Ni₂Zn₃Ge in Fd3̄m, no. 227 was studied in r²SCAN, where its zero-point volume expansion equals 0.56 % of volume, its 300 K volume equals 13.17 Å³ per atom, its theoretical density at a temperature of 300 K equals 8.12 g/cc, its static bulk modulus B_0 equals 140 GPa, its modulus of hydrostatic compression at a temperature of 0 K equals 137 GPa and its modulus of hydrostatic compression at a temperature of 300 K equals 131 GPa. When Ni2Zn3Ge (Fd-3m) is measured, the density is 7.96 g/cm³ (Ni2SiZn3 type, X-ray density, X-ray diffraction).